{"compound": "zinc-blende boron nitride", "system": "Ti replacing B, charge 0, spin 1/2, about D2d symmetry, nucleus: B with 4 N at 1.56 Å, 3.62 Å from the atom with the most spin, mean of 2 alike", "method": "HSE", "remark": "in a test radical the isotropic part was over 25% off the all-electron value", "principal ¹¹B hyperfine value (smallest in size) [MHz]": -0.49, "principal ¹¹B hyperfine value (middle in size) [MHz]": -0.52, "principal ¹¹B hyperfine value (largest in size) [MHz]": 1.02, "core-polarization part of the isotropic ¹¹B hyperfine coupling [MHz]": 0.00}